| crystal | symmetry | case | functional | remark | result |
|---|---|---|---|---|---|
| trigonal Ge₅C₃ | No. 156 | - | GFN1-xTB (tight binding) | - | average DOS within approximately ±0.2 eV of the Fermi level 0.103 states/eV per atom |
| orthorhombic Fe₂GaN₃ | No. 44 | +2.4% equibiaxial strain in (100) | WC | - | average DOS within approximately ±0.2 eV of the Fermi level 0.680 states/eV per atom |
| orthorhombic FeCo₃PtNi₃ | No. 25 | uniaxial strain ∥ [010]: -2.4% | PBEsol | - | average DOS within approximately ±0.2 eV of the Fermi level 1.006 states/eV per atom; spin polarization near the Fermi level -66.23 %; max. atomic spin moment ms 2.505 Bohr magnetons; E_strained − E_unstrained 7.339 meV atom⁻¹; uniaxial stress (tension positive) -8.691 GPa |
| L10 ZnPd | No. 123 | - | r2SCAN | - | average DOS within approximately ±0.2 eV of the Fermi level 0.204 states/eV per atom; mean magnitude of the group velocity on the Fermi surface 11.88 10⁵ m/s |
| trigonal Ag₂CuIn | No. 156 | - | SCAN | - | average DOS within approximately ±0.2 eV of the Fermi level 0.251 states/eV per atom; mean magnitude of the group velocity on the Fermi surface 10.83 10⁵ m/s |
| 1T-NbSe2 | P-3m1 | - | PBE+D3(BJ) | - | average DOS within approximately ±0.2 eV of the Fermi level 0.545 states/eV per atom; mean magnitude of the group velocity on the Fermi surface 5.167 10⁵ m/s |
| cubic Ta₃SiC₄ | No. 215 | uniaxial strain ∥ [001]: +3% | r2SCAN | - | average DOS within approximately ±0.2 eV of the Fermi level 0.506 states/eV per atom; E_strained − E_unstrained 6.679 meV atom⁻¹; uniaxial stress (tension positive) 5.668 GPa |
| BaSrNb2O6 | Fm-3m | +1.5% biaxial strain in the (001) plane | PBEsol | - | average DOS within approximately ±0.2 eV of the Fermi level 0.246 states/eV per atom |
| trigonal GaAlNSb | No. 156 | - | AM05 | - | average DOS within approximately ±0.2 eV of the Fermi level 0.271 states/eV per atom |
| Ru7Co | Amm2 | +1% uniaxial strain along [001], other dimensions held | LDA | - | average DOS within approximately ±0.2 eV of the Fermi level 0.955 states/eV per atom |
| rhombohedral TiNbC₂ | No. 166 | - | r2SCAN+rVV10 | - | average DOS within approximately ±0.2 eV of the Fermi level 0.296 states/eV per atom; mean magnitude of the group velocity on the Fermi surface 6.590 10⁵ m/s |
| rock-salt indium monoselenide | - | - | PBE+D3(BJ) | - | average DOS within approximately ±0.2 eV of the Fermi level 0.490 states/eV per atom; mean magnitude of the group velocity on the Fermi surface 8.586 10⁵ m/s; VRH shear modulus G 16.96 GPa; E_Hill 46.21 GPa; energy relative to the R3m phase 29.72 meV atom⁻¹; Poisson's ratio νH in the Hill approximation 0.363 |
| orthorhombic Ni₂GaBi | No. 26 | uniaxial strain ∥ [001]: -2.4% | LDA | - | average DOS within approximately ±0.2 eV of the Fermi level 0.349 states/eV per atom; E_strained − E_unstrained 2.106 meV atom⁻¹; uniaxial stress (tension positive) -1.685 GPa |
| MoSi2-type Au₂Al | - | P = 4 GPa | WC | - | average DOS within approximately ±0.2 eV of the Fermi level 0.234 states/eV per atom; mean magnitude of the group velocity on the Fermi surface 11.59 10⁵ m/s |
| cubic Ti₃Ru₅ | No. 229 | - | LDA | - | average DOS within approximately ±0.2 eV of the Fermi level 1.067 states/eV per atom; spin polarization near the Fermi level -10.19 %; max. atomic spin moment ms 0.697 Bohr magnetons |
| tetragonal NbWO₅ | No. 107 | - | PBE | - | average DOS within approximately ±0.2 eV of the Fermi level 0.271 states/eV per atom |
| Ta4WS10 | - | sheet | PBEsol | - | average DOS within approximately ±0.2 eV of the Fermi level 0.502 states/eV per atom |
| Ag2PbSnS4 | C2/m | +1.6% uniaxial strain along [100], other dimensions held | PBE+D3 | - | average DOS within approximately ±0.2 eV of the Fermi level 0.221 states/eV per atom |
| trigonal Pt₂Pd₃Ge₂Sn₃ | No. 156 | - | WC | - | average DOS within approximately ±0.2 eV of the Fermi level 0.480 states/eV per atom |
| monoclinic Fe₂CoNi | No. 10 | uniaxial strain ∥ [010]: -1% | PBEsol | - | average DOS within approximately ±0.2 eV of the Fermi level 1.000 states/eV per atom; mean magnitude of the group velocity on the Fermi surface 2.650 10⁵ m/s; spin polarization near the Fermi level -61.42 %; max. atomic spin moment ms 2.528 Bohr magnetons; E_strained − E_unstrained 0.266 meV atom⁻¹; uniaxial stress (tension positive) -0.447 GPa |
| GeZnSeTe | P-6m2 | - | SCAN | doubtful | average DOS within approximately ±0.2 eV of the Fermi level 0.129 states/eV per atom |
| tetragonal NaBaIn₂GaP₄ | No. 111 | uniaxial strain ∥ [001]: -4.5% | PBE | doubtful | average DOS within approximately ±0.2 eV of the Fermi level 0.050 states/eV per atom |
| FeNi2 | I4/mmm | - | rev-vdW-DF2 | - | average DOS within approximately ±0.2 eV of the Fermi level 0.855 states/eV per atom; mean magnitude of the group velocity on the Fermi surface 3.488 10⁵ m/s; spin polarization near the Fermi level -54.10 %; max. atomic spin moment ms 2.547 Bohr magnetons |
| rock-salt lanthanum phosphide | No. 225 | [110]–[001] shear strain: +1.2% | PBE+D3 | doubtful | average DOS within approximately ±0.2 eV of the Fermi level 0.095 states/eV per atom |
| hexagonal Ba₃Sr | No. 194 | - | PBEsol | - | average DOS within approximately ±0.2 eV of the Fermi level 1.603 states/eV per atom |
| orthorhombic Ti₂NiSi₆ | No. 71 | - | r2SCAN | - | average DOS within approximately ±0.2 eV of the Fermi level 0.519 states/eV per atom |
| TaVS5 | Pm | at 3 GPa | PBE | - | average DOS within approximately ±0.2 eV of the Fermi level 0.408 states/eV per atom |
| tetragonal MnRuPt₃Ni₃ | No. 99 | +1% equibiaxial strain in (001) | PBE | - | average DOS within approximately ±0.2 eV of the Fermi level 1.238 states/eV per atom; spin polarization near the Fermi level -12.51 %; max. atomic spin moment ms 3.615 Bohr magnetons; E_strained − E_unstrained 2.063 meV atom⁻¹; average in-plane stress (tensile positive) 2.458 GPa |
| orthorhombic HfTa₂C₃ | No. 71 | +2.25% equibiaxial strain in (001) | optB88-vdW | - | average DOS within approximately ±0.2 eV of the Fermi level 0.272 states/eV per atom; E_strained − E_unstrained 22.69 meV atom⁻¹; average in-plane stress (tensile positive) 13.42 GPa |
| tetragonal TiNb₂N₃ | No. 139 | in the unit cell of HfNb₂N₃ | LDA | - | average DOS within approximately ±0.2 eV of the Fermi level 0.556 states/eV per atom |
| hexagonal TaCu | No. 187 | - | PBEsol | - | average DOS within approximately ±0.2 eV of the Fermi level 0.635 states/eV per atom; mean magnitude of the group velocity on the Fermi surface 4.816 10⁵ m/s |
| rhombohedral Ga₂SbCl | No. 166 | - | PBEsol | - | average DOS within approximately ±0.2 eV of the Fermi level 0.466 states/eV per atom; mean magnitude of the group velocity on the Fermi surface 5.566 10⁵ m/s |